{"compound": "Pt (100) on top of PaAs (100)", "method": "r2SCAN+rVV10", "work of separation [J/m²]": 4.33, "shortest distance across [Å]": 2.53, "contact potential [eV]": 2.44}
{"compound": "orthorhombic PbGe₇O₁₆", "space_group": "Cmmm", "method": "r2SCAN", "bulk modulus [GPa]": 230}
{"compound": "Fm-3m NaF(100) on Fd-3m Ag2MoO4(110)", "method": "r2SCAN+rVV10", "work of separation [J/m²]": 0.437, "shortest distance across [Å]": 2.34, "interface dipole [eV]": -0.733}
{"compound": "BeO (0001)B on top of MgO₂H₂ (0001), lattice match 2", "method": "r2SCAN+rVV10", "work of separation [J/m²]": 1.70, "shortest distance across [Å]": 1.00, "interface dipole [eV]": 3.31}